N dangling bond bonded to two Ga and one Al, close to the interface of SiO2 on polar Al0.25Ga0.75N faces, 0.8 Å into the Al0.25Ga0.75N from interface 2, the N face, (000-1), of Al0.25Ga0.75N against SiO2, total charge 0, reaction: N-H → bare N + H on a nearby anion | DFT-r2SCAN (remark: one path at one site in one model; only H's modes are counted, with one too many at the saddle; not checked against measurements) | zero-point energy of the transition state minus that of the reactant state, with hydrogen -0.136 eV | zero-point energy contribution to the forward reaction barrier for deuterium -0.096 eV | ZPVE correction to the reverse reaction barrier with H -0.116 eV | ΔE_ZPE,rev (D) -0.082 eV | zero-point energy contribution to ΔE of reaction, with hydrogen -0.020 eV | zero-point energy contribution to ΔE of reaction, with deuterium -0.014 eV
oxygen vacancy (V_O) close to the interface between amorphous La2O3 and amorphous HfO2, 0.5 Å into the amorphous La2O3 from interface 1, total charge 0, reaction: the O vacancy + H2 → 2 H on its cations | DFT-r2SCAN (remark: one path at one site in one model; the start was held apart, and is no minimum; the H2 is bound to the site; a doubtful saddle; no saddle lies above both ends; only H's modes are counted; not checked against measurements) | zero-point energy of the transition state minus that of the reactant state, with hydrogen 0.000 eV | zero-point energy contribution to the forward reaction barrier for deuterium 0.000 eV | ZPVE correction to the reverse reaction barrier with H 0.012 eV | ΔE_ZPE,rev (D) 0.008 eV | zero-point energy contribution to ΔE of reaction, with hydrogen -0.012 eV | zero-point energy contribution to ΔE of reaction, with deuterium -0.008 eV
an O dangling bond (backed by one Ge) near the interface of GeO2 on Ge(110), 1.8 Å into the amorphous GeO2 from interface 1, total charge 0, reaction: O-H → bare O + H in a nearby bond | DFT-r2SCAN (remark: one path at one site in one model; only H's modes are counted; not checked against measurements) | zero-point energy of the transition state minus that of the reactant state, with hydrogen -0.164 eV | zero-point energy contribution to the forward reaction barrier for deuterium -0.116 eV | ZPVE correction to the reverse reaction barrier with H -0.070 eV | ΔE_ZPE,rev (D) -0.050 eV | zero-point energy contribution to ΔE of reaction, with hydrogen -0.093 eV | zero-point energy contribution to ΔE of reaction, with deuterium -0.066 eV
a Si dangling bond (backed by three Si) near the interface of Al2O3 on Si(001), 0.9 Å into the Si from interface 1, the upper (001) face of Si against Al2O3, total charge +1, reaction: Si-H → bare Si + H in a nearby bond | DFT-r2SCAN (remark: one path at one site in one model; the products have a lower arrangement; only H's modes are counted; the same calculation in HSE06 missed its lab check) | zero-point energy of the transition state minus that of the reactant state, with hydrogen -0.075 eV | zero-point energy contribution to the forward reaction barrier for deuterium -0.053 eV | ZPVE correction to the reverse reaction barrier with H -0.082 eV | ΔE_ZPE,rev (D) -0.058 eV | zero-point energy contribution to ΔE of reaction, with hydrogen 0.007 eV | zero-point energy contribution to ΔE of reaction, with deuterium 0.005 eV